First-principles data

one chlorine atom introduced into the amorphous Ti₃₇Al₂₇C₃₆ structure, mean over cells, at the highest saddle of the easiest endless path / r²SCAN (remark: a learned potential made the glass) / distance from Cl to the nearest host atom 2.23 Å / coordination number of Cl 4